Calculations on Mg on Ga's site next to interstitial F in wurtzite GaN (P63mc) (charge -1, spin 1/2, about Cs symmetry, nucleus: N with 3 Ga at 1.89 to 1.95 Å, with the most spin) with HSE06 hybrid DFT yield a ¹⁴N A-tensor eigenvalue of smallest magnitude of -6.23 MHz, a nitrogen-14 hyperfine interaction tensor eigenvalue with the middle absolute value of -6.41 MHz, an A(¹⁴N) principal value (largest in magnitude) of 110 MHz and a core spin-polarisation contribution to the ¹⁴N Fermi contact term of -39.5 MHz.